Computed values

compound & space group & theory & enthalpy of formation [eV/atom] \\
\hline
monoclinic Ni5Co2Cu4 & Cm & r2SCAN meta-GGA & 0.07 \\